Computed values

## CHCHC(CCH)CHC adsorbed on the Ru (10-15) facet
rev-vdW-DF2 results
net Bader charge of the adsorbate: -1.52 e
work function change upon adsorption at one adsorbate per 1.35 nm²: -0.23 eV
largest harmonic frequency of the adsorbed species: 3038 cm⁻¹

## BuPO3H2 adsorbed on Mo(110), with half a layer of O in threefold hollows (2×1), molecularly adsorbed at 0.55 per nm²
r²SCAN+rVV10 results
remark: at best metastable, as a reacted form is lower in r2SCAN+rVV10
net Bader charge of the adsorbate: 0.07 e
Δφ upon adsorption: -0.71 eV